formula	space group	system	functional	remark	result
Cd6HgTe7	R3m	-3% uniaxial strain along [0001]	Stillinger-Weber (force field)	-	E_strain 5.529 meV atom⁻¹; tension-positive uniaxial stress -1.716 GPa
rubidium tetrachloropalladate(II)	P4/mmm	+2.4% biaxial strain in the (001) plane	DFT (PBE)	-	E_strain 1.470 meV atom⁻¹; average in-plane stress (tensile positive) 0.482 GPa
ordered W0.5Mo0.5N	P63/mmc	+1% uniaxial strain along [1-100]	DFT (LDA)	doubtful	E_strain 1.512 meV atom⁻¹
LaYHf2O7 (lanthanum yttrium hafnium oxide)	Imma	+1% biaxial strain in the (100) plane, other dimensions held	DFT (PBEsol)	doubtful	E_strain 3.242 meV atom⁻¹
TiMo	C2/m	+1.5% uniaxial strain along [001]	EAM (force field)	-	E_strain 1.368 meV atom⁻¹; tension-positive uniaxial stress 1.689 GPa
In2Ga4As5Sb	P3m1	+2% uniaxial strain along [11-20], other dimensions held	PET-OMat-S (machine-learned potential)	-	E_strain 2.745 meV atom⁻¹; tension-positive uniaxial stress 1.622 GPa
4H-carborundum	P63mc	-2.4% biaxial strain in the (0001) plane, other dimensions held	SevenNet-0 (machine-learned potential)	-	E_strain 21.44 meV atom⁻¹; average in-plane stress (tensile positive) -14.51 GPa
Nb2O5	Pmmn	-3% biaxial strain in the (010) plane	PET-OMat-S (machine-learned potential)	-	E_strain 17.94 meV atom⁻¹; average in-plane stress (tensile positive) -6.978 GPa
GeSb2Se2Te2	-	nanosheet, +1.2% biaxial strain in its plane	DFT (PBEsol)	-	E_strain 1.833 meV atom⁻¹; average in-plane stress σ_2D (+ tensile, − compressive) 1.359 N/m
ordered FeCo2In0.5Al0.5	R-3m	+3.6% biaxial strain in the (0001) plane, other dimensions held	SevenNet-l3i5 (machine-learned potential)	-	E_strain 42.11 meV atom⁻¹; average in-plane stress (tensile positive) 13.46 GPa
AuHgPb8	C222	+3% biaxial strain in the (010) plane, other dimensions held	vdW-DF-cx	doubtful: it includes the strain energy of another functional's geometry	E_strain 40.88 meV atom⁻¹
TiIr3O8 (titanium iridium oxide)	P2/m	+2% uniaxial strain along [001]	SevenNet-0 (machine-learned potential)	-	E_strain 1.038 meV atom⁻¹; tension-positive uniaxial stress 1.521 GPa
In3Ga2AlP6 (indium gallium aluminum phosphide)	P3m1	+2.4% biaxial strain in the (0001) plane, other dimensions held	DFT (PBEsol)	-	E_strain 13.58 meV atom⁻¹; average in-plane stress (tensile positive) 3.857 GPa
InAlO3 (indium aluminum oxide)	Imma	+2% biaxial strain in the (010) plane	CHGNet 0.3.0+D3(BJ) (machine-learned potential)	-	E_strain 8.723 meV atom⁻¹; average in-plane stress (tensile positive) 6.848 GPa
monoclinic silver antimony disulfide	C2/c	+0.75% uniaxial strain along [001]	MACE-MPA-0 (machine-learned potential)	-	E_strain 0.130 meV atom⁻¹; tension-positive uniaxial stress 0.224 GPa
Sc5In2N7 (scandium indium nitride)	I4/mmm	+0.75% uniaxial strain along [001]	DFT (PBE)	-	E_strain 0.463 meV atom⁻¹; tension-positive uniaxial stress 1.796 GPa
rock-salt GeSe	Fm-3m	+3% biaxial strain in the (001) plane	revPBE	-	E_strain 16.96 meV atom⁻¹; average in-plane stress (tensile positive) 3.552 GPa
W2MoO9	Cmmm	-3% biaxial strain in the (010) plane	DFT (LDA)	-	E_strain 46.90 meV atom⁻¹; average in-plane stress (tensile positive) -18.02 GPa
ordered CdSe0.5Te0.5	P3m1	-1.6% biaxial strain in the (0001) plane	bond-order (force field)	-	E_strain 3.230 meV atom⁻¹; average in-plane stress (tensile positive) -1.160 GPa
Ba2HfPbO6 (barium hafnium lead oxide)	P4/mmm	-2.4% uniaxial strain along [001]	DFT (r2SCAN)	-	E_strain 7.191 meV atom⁻¹; tension-positive uniaxial stress -6.545 GPa
cubic SrTiO3	Pm-3m	-1% biaxial strain in the (001) plane	SevenNet-l3i5+D3(BJ) (machine-learned potential)	-	E_strain 2.737 meV atom⁻¹; average in-plane stress (tensile positive) -3.717 GPa
WMo6	Fmmm	+2.25% biaxial strain in the (001) plane	EAM (force field)	-	E_strain 21.45 meV atom⁻¹; average in-plane stress (tensile positive) 9.325 GPa
Sr2ZrO4	Pbam	+0.5% biaxial strain in the (010) plane	rigid-ion Morse (force field)	-	E_strain 0.401 meV atom⁻¹; average in-plane stress (tensile positive) 0.830 GPa
SnSi3CGe3	Cm	+1.5% biaxial strain in the (001) plane	DFT (PBE)	-	E_strain 4.533 meV atom⁻¹; average in-plane stress (tensile positive) 2.330 GPa